When an O atom (bonded to 2 In and 1 Ga; 2.73 Å from the defect) at an O vacancy holding one H (charge -1; as H on metal; the missing O was bonded to 1 In, 2 Ga and 1 Zn; nearest metals Ga at 1.8 Å, Ga at 2.1 Å, In at 2.3 Å, Zn at 2.4 Å and In at 3.7 Å) in amorphous InGaZnO₄ (a-InGaZnO₄) is calculated with r2SCAN meta-GGA (remark: such values missed their lab check; a learned potential made the glass; metals trap two of the electrons, and in HSE06 such forms are almost never as stable as charge +1), the ¹⁷O QCC (C_Q) is 4.74 MHz and the EFG asymmetry parameter η is 0.60.